MoSSe in #186, ultrathin sheet, N = 2 layers; LDA (remark: doubtful); ionization energy: 6.1 eV
PtSeTe in #156, (11-20)-oriented surface, film thickness 3.9 Å; PBEsol; ionization energy: 4.4 eV
GaS in #166, ultrathin sheet, N = 2 layers; HSE06@PBE; ionization energy: 6.4 eV; vs expt.: GaS (P63/mmc): ionisation energy 6.5 eV
HfSe2, Ti replacing Hf (Ti_Hf) in a sheet, 1 out of 12; HSE06; ionization energy: 5.9 eV